DFT results

Crystal  Symmetry  Functional  Energy relative to the C2/m order with 56% unlike pairs [meV/atom]
monoclinic BiSbTe3  Cm, no. 8  MACE-MPA-0+D3(BJ) (machine-learned potential)  -1.993